Calculations on a surface Al atom (bonded to F and 3 O, and to C of the adsorbate; 1.4 Å below the adsorbate-free surface's top heavy atom) beside intact adsorbed AlEt3 on amorphous Al2O3 with 7.2 F per nm² (coverage 0.90 per nm²) with r²SCAN ΔSCF on r²SCAN+rVV10 geometries (remark: its lab check passed, but had no case like this; one small patch, and a learned potential made the glass; the surface is metastable, as it has a lower form; partly dissociated, with a bond stretched by over 18%; a bond of the surface opens) yield an EB(Al 2p3/2) − EB(substrate Al 2p3/2) of -0.31 eV, an Al 2p3/2 CLS in the initial-state approximation, relative to the substrate peak of -0.21 eV and a final-state component of the Al 2p3/2 CLS (referenced to the substrate line) of -0.10 eV.